Calculated properties

C [Fd-3m], Cl migration by the interstitial mechanism, path: the lowest for long-range travel, charge +1
functional: PBEsol
remark: the same calculation in r2SCAN missed its lab check
lowest principal component of the activation elastic dipole tensor, transition state minus the orientation average of the ground state (positive if the crystal expands): -22.6 eV
middle principal value of the elastic dipole difference between the transition state and the orientational average of the ground state, positive for expansion: -5.2 eV
max. principal value of the migration dipole tensor, transition state minus orientational average of the ground state (> 0 for expansion): 27.4 eV

Al [Fm-3m], Nb migration by the vacancy mechanism, path: the lowest for long-range travel, on Al's site, paired with a vacancy of Al
functional: r2SCAN
remark: the same calculation in PBEsol missed its lab check
lowest principal component of the activation elastic dipole tensor, transition state minus the orientation average of the ground state (positive if the crystal expands): -4.9 eV
middle principal value of the elastic dipole difference between the transition state and the orientational average of the ground state, positive for expansion: -2.5 eV
max. principal value of the migration dipole tensor, transition state minus orientational average of the ground state (> 0 for expansion): 6.4 eV

wurtzite AlN [P63mc], Fe migration by the vacancy mechanism, path: the lowest for long-range travel within one plane, on Al's site, paired with a vacancy of Al, charge -3
functional: HSE06
remark: a rival form or path lies close; the supercell may bias an open shell's anisotropy; not checked against measurements
lowest principal component of the activation elastic dipole tensor, transition state minus the orientation average of the ground state (positive if the crystal expands): -15.7 eV
middle principal value of the elastic dipole difference between the transition state and the orientational average of the ground state, positive for expansion: -1.5 eV
max. principal value of the migration dipole tensor, transition state minus orientational average of the ground state (> 0 for expansion): 3.6 eV

4H-carborundum [P6_3mc, no. 186], Pd interstitial migration, path: the lowest for long-range travel within one plane, charge 0
functional: HSE06
remark: a rival form or path lies close; not checked against measurements
lowest principal component of the activation elastic dipole tensor, transition state minus the orientation average of the ground state (positive if the crystal expands): -10.8 eV
middle principal value of the elastic dipole difference between the transition state and the orientational average of the ground state, positive for expansion: 7.3 eV
max. principal value of the migration dipole tensor, transition state minus orientational average of the ground state (> 0 for expansion): 15.5 eV

zinc-blende gallium monoarsenide, F interstitial migration, path: the lowest for long-range travel, charge -1
functional: HSE06
remark: the same calculation in r2SCAN missed its lab check
lowest principal component of the activation elastic dipole tensor, transition state minus the orientation average of the ground state (positive if the crystal expands): -4.7 eV
middle principal value of the elastic dipole difference between the transition state and the orientational average of the ground state, positive for expansion: 3.1 eV
max. principal value of the migration dipole tensor, transition state minus orientational average of the ground state (> 0 for expansion): 3.1 eV

β-trisilicon tetranitride [P6_3/m, no. 176], Pd interstitial migration, path: the lowest for long-range travel along one line, charge 0
functional: HSE06
remark: not checked against measurements
lowest principal component of the activation elastic dipole tensor, transition state minus the orientation average of the ground state (positive if the crystal expands): -1.2 eV
middle principal value of the elastic dipole difference between the transition state and the orientational average of the ground state, positive for expansion: 0.8 eV
max. principal value of the migration dipole tensor, transition state minus orientational average of the ground state (> 0 for expansion): 0.8 eV

monoclinic HfO2 [P21/c], Pd migration by the interstitial mechanism, path: the lowest for long-range travel within one plane, charge +2
functional: r2SCAN
remark: not checked against measurements
lowest principal component of the activation elastic dipole tensor, transition state minus the orientation average of the ground state (positive if the crystal expands): -4.6 eV
middle principal value of the elastic dipole difference between the transition state and the orientational average of the ground state, positive for expansion: 10.8 eV
max. principal value of the migration dipole tensor, transition state minus orientational average of the ground state (> 0 for expansion): 32.4 eV

cubic yttrium(III) oxide [Ia-3, no. 206], Li interstitial migration, path: the lowest for long-range travel, charge +1
functional: PBEsol
remark: not checked against measurements
lowest principal component of the activation elastic dipole tensor, transition state minus the orientation average of the ground state (positive if the crystal expands): -3.5 eV
middle principal value of the elastic dipole difference between the transition state and the orientational average of the ground state, positive for expansion: -3.5 eV
max. principal value of the migration dipole tensor, transition state minus orientational average of the ground state (> 0 for expansion): -0.5 eV

MnP-type nickel monosilicide [Pnma, no. 62], diffusion of Ni-site Sn via Ni vacancies, path: the lowest for long-range travel along one line
functional: PBEsol
remark: a rival form or path lies close; not checked against measurements
lowest principal component of the activation elastic dipole tensor, transition state minus the orientation average of the ground state (positive if the crystal expands): -3.1 eV
middle principal value of the elastic dipole difference between the transition state and the orientational average of the ground state, positive for expansion: 4.0 eV
max. principal value of the migration dipole tensor, transition state minus orientational average of the ground state (> 0 for expansion): 12.6 eV

ordered Hf0.5Zr0.5O2 [Pc, no. 7], Ge interstitial migration, an ordered alloy, path: the lowest for long-range travel along one line, charge +4
functional: HSE06
remark: a rival form or path lies close; not checked against measurements
lowest principal component of the activation elastic dipole tensor, transition state minus the orientation average of the ground state (positive if the crystal expands): -14.1 eV
middle principal value of the elastic dipole difference between the transition state and the orientational average of the ground state, positive for expansion: -7.2 eV
max. principal value of the migration dipole tensor, transition state minus orientational average of the ground state (> 0 for expansion): 9.7 eV

metallic rhodium [Fm-3m, no. 225], diffusion of Rh-site Nb via Rh vacancies, path: the lowest for long-range travel
functional: r2SCAN
remark: a rival form or path lies close; the same calculation in PBEsol missed its lab check
lowest principal component of the activation elastic dipole tensor, transition state minus the orientation average of the ground state (positive if the crystal expands): -1.7 eV
middle principal value of the elastic dipole difference between the transition state and the orientational average of the ground state, positive for expansion: 3.7 eV
max. principal value of the migration dipole tensor, transition state minus orientational average of the ground state (> 0 for expansion): 13.9 eV

cubic boron monoarsenide, F interstitial migration, path: the lowest for long-range travel, charge -1
functional: r2SCAN
remark: a rival form or path lies close; not checked against measurements
lowest principal component of the activation elastic dipole tensor, transition state minus the orientation average of the ground state (positive if the crystal expands): -11.0 eV
middle principal value of the elastic dipole difference between the transition state and the orientational average of the ground state, positive for expansion: 0.0 eV
max. principal value of the migration dipole tensor, transition state minus orientational average of the ground state (> 0 for expansion): 20.2 eV